## cyclo[C(CHC)CHCCHCHCH]* + O* → cyclo[C(CHC)CCCHCHCH]* + OH* on Ru(101̄1)
RPBE//rev-vdW-DF2 results
remark: the barrier may be too low, as DFT didn't follow the whole path
barrier height from the separately adsorbed reactants: 1.71 eV

## *CH₃CH₂OH + *Cl → *CH₃CH₂O + *HCl on Rh(111)
optB88-vdW//rev-vdW-DF2 results
remark: the same calculation in rev-vdW-DF2 missed its lab check; a lower path, on which other bonds change too, may exist
barrier height from the separately adsorbed reactants: 1.68 eV

## *W(CH₃)Cl₅ + *H → *WCl₅ + *CH₄ on W(110)
optB88-vdW//rev-vdW-DF2 results
remark: the same calculation in rev-vdW-DF2 missed its lab check; the path may rise further; the barrier may be far too high, as the path may not begin at the reactant's lowest pose; only an estimate, as no saddle converged
barrier height from the separately adsorbed reactants: 0.24 eV

## the reaction Al(CH3)3* + ScCl3* → Al(CH3)3Cl* + ScCl2* on Al/Sc-terminated Al3Sc(111)
rev-vdW-DF2 results
remark: this method missed its lab check; only an estimate, as no saddle converged
barrier height from the separately adsorbed reactants: 1.11 eV

## formation of Ta(NH)* and HI* from Ta(NH)I* and H* on the nitrogen-terminated (101̄1) facet of ε-TaN
optB88-vdW//rev-vdW-DF2 results
remark: the same calculation in rev-vdW-DF2 missed its lab check; only an estimate, as no saddle converged; the top lies below the separated reactants or products
barrier height from the separately adsorbed reactants: 2.26 eV

## SiH₄(a) + F(a) → SiH₃(a) + HF(a) step at the silicon-terminated (011) plane of IrSi (indexed with b < a < c)
r2SCAN+rVV10//rev-vdW-DF2 results
remark: the same calculation in rev-vdW-DF2 missed its lab check
barrier height from the separately adsorbed reactants: 1.76 eV

## reaction Co(iPr-amd)* + H* → Co* + HiPr-amd* on Co/Si-terminated CoSi(100), HiPr-amd: N,N'-diisopropylacetamidine, iPr-amd: N,N'-diisopropylacetamidinate
rev-vdW-DF2 results
remark: this method missed its lab check; only an estimate, as no saddle converged
barrier height from the separately adsorbed reactants: 1.93 eV

## bimolecular surface reaction of Al(CH₃)₃Cl and MoO₂Cl adsorbates to Al(CH₃)₂Cl and MoO₂(CH₃)Cl adsorbates on the (110) face of molybdenum
r2SCAN+rVV10//rev-vdW-DF2 results
remark: the same calculation in rev-vdW-DF2 missed its lab check; a pose with a barely broken bond is lower; a lower minimum lies just before the saddle; only an estimate, as no saddle converged; further bonds break past the saddle
barrier height from the separately adsorbed reactants: 0.10 eV

## *CH₂NCH + *O → *CH₂NC + *OH on Cu(111)
rev-vdW-DF2 results
remark: this method missed its lab check
barrier height from the separately adsorbed reactants: 0.64 eV

## the reaction Ni(iPr-amd)* + H* → Ni* + HiPr-amd* on Si-terminated NiSi2(111), HiPr-amd: N,N'-diisopropylacetamidine, iPr-amd: N,N'-diisopropylacetamidinate
optB88-vdW//rev-vdW-DF2 results
remark: the same calculation in rev-vdW-DF2 missed its lab check; a much lower path may exist
barrier height from the separately adsorbed reactants: 1.68 eV

## MoF₅* + SiH₃* → MoF₄* + SiH₃F* on Mo₃Si(110) (Si termination)
optB88-vdW//rev-vdW-DF2 results
remark: the same calculation in rev-vdW-DF2 missed its lab check
barrier height from the separately adsorbed reactants: 0.49 eV

## Al(N(CH₃)₂)2* + Ta(CH₃)₃Cl₂* → Al(N(CH₃)₂)2Cl* + Ta(CH₃)₃Cl* on the Al-terminated Al₃Ta(110) surface
optB88-vdW//rev-vdW-DF2 results
remark: the same calculation in rev-vdW-DF2 missed its lab check; an adsorbed state has a lower form, perhaps behind a barrier; the program warned about an electronic state; a lower minimum lies just before the saddle; the top lies below the separated reactants or products
barrier height from the separately adsorbed reactants: -0.52 eV